First-principles data

triclinic SbP (space group P-1), neutral vacant Sb site, 36 atoms/cell / rVV10 (remark: doubtful: the cells may differ in a second way, such as a distortion that only some of them made, so their differences needn't come from the stated change) / average DOS within approximately ±0.4 eV of the Fermi level: 0.178 states/eV per atom
tetragonal Ba3SiO5 (space group I4/mcm) / BEEF-vdW / theoretical widest DOS gap near the Fermi level E_F: 3.772 eV / theoretical energy gap between occupied and unoccupied states: 3.772 eV
Ba2Sc2Sb2P (space group I4/mmm), (100) surface, 12.3 Å film / r²SCAN / specific surface energy: 0.66 J m⁻²
monoclinic Y5Pt4 (space group C2/m) / PBEsol / average DOS within approximately ±0.4 eV of the Fermi level: 0.714 states/eV per atom
MgHg2Te3 (space group Cmc21) / LDA (remark: doubtful: the gap is so narrow that the bands may be inverted) / harmonic mean of the directional hole effective masses: 0.072 m0
tetragonal ordered Mn2CoSi0.5Ge0.5 (space group P-4m2) / vdW-DF2 (remark: doubtful: it includes the strain energy of another functional's geometry) / mixing enthalpy with respect to F-43m Mn2CoGe and F-43m Mn2CoSi: -0.244 meV atom⁻¹
Cu2SnCl6 (space group R3) / r2SCAN+D3(BJ) / m_e*: 0.51 m0
tetragonal MgTl2SiTe4(100) slab (space group I-42m), 12.5 Å thick film / TM (remark: doubtful: it includes the strain energy of another functional's geometry) / specific surface energy: 0.26 J m⁻²
Ti2Rh (space group Cmcm), neutral Ti vacancy (next to 4 Rh and 10 Ti), 36-atom cell / HSE06 / average DOS within approximately ±0.4 eV of the Fermi level: 0.578 states/eV per atom
Hf3PdNi2Al3 (space group P-62m), Co substituting for Ni, 16.7% Co / r²SCAN / lattice constant a: 6.980 Å / c: 3.427 Å / average distance from the impurity site to the 9 nearest atoms: 2.663 Å / relative change in mean atomic volume: -0.238 %
trigonal ordered ZnS0.125Se0.875 (space group P3m1), neutral vacant Se site (site 7 of 7), 48 atoms/cell / HSE06 / theoretical widest DOS gap near the Fermi level E_F: 2.446 eV / theoretical energy gap between occupied and unoccupied states: 2.446 eV
Zr2Sn2S7Se (space group Pm) / r2SCAN+rVV10 (remark: doubtful: the gap is so narrow that the bands may be inverted) / harmonic mean of the directional hole effective masses: 0.866 m0
SrPdNiGa5 (space group Imm2), (010) surface, 14.2 Å film / PBEsol / E_vac − E_F: 3.98 eV
LiYS2 (space group I41/amd), (001) surface, 11.0 Å film / WC / electron affinity (EA): 3.13 eV
Sr2ZrAlO6 (space group I4/mmm), N substituting for O, 1 in 18 / vdW-DF-cx (remark: doubtful: it includes the strain energy of another functional's geometry) / substitution energy E_sub: 4.72 eV
orthorhombic ordered Mg0.25Cd0.75Se0.5Te0.5 (space group Amm2), substitutional Bi on the Se site, 1 in every 8 substituted / DD-RSH-CAM (remark: doubtful) / theoretical widest DOS gap near the Fermi level E_F: 0.650 eV / theoretical energy gap between occupied and unoccupied states: 0.650 eV